Within rev-vdW-DF2, the reaction MoOBr2* → MoOBr* + Br* on Mo(110) is found to have a Mo-Br distance in the transition state (breaking bond) of 3.47 Å, a magnitude of the transition state's imaginary frequency (rigid slab) of 46 cm-1, a net Bader charge on the adsorbate in the transition state of -1.60 e and a zero-point correction to the forward barrier of 0.00 eV.